formula & symmetry & method & remark & maximum zone-center phonon frequency (no LO-TO splitting) [cm⁻¹] \\
\hline
Ti3W3Al2 & R32 & PET-OMat-S (machine-learned potential) & without LO-TO splitting & 312 \\